monoclinic HfO2 [P21/c], C on O's site next to Nb on Hf's site, charge +2, spin 1/2, on the O site with 3 Hf at a mean 2.08 Å, about C1 symmetry, nucleus: Hf with 7 O at 2.04 to 2.29 Å, 3.06 Å from the atom with the most spin by DFT-HSE06 (remark: hardly checked against measurements for such a metal; the isotropic part lacks core polarization) -> principal component of A(¹⁷⁷Hf) with the smallest absolute value 14.6 MHz, principal component of A(¹⁷⁷Hf) with the second-largest magnitude 15.0 MHz, largest-magnitude principal value of the ¹⁷⁷Hf hyperfine tensor 18.1 MHz